Calculated properties

Mg2TiSnO6 [R3, no. 146] by GGA-PBE → energy of formation -2.51 eV per atom
LiCdF3 [Pm-3m, no. 221] by r²SCAN → energy of formation -2.56 eV per atom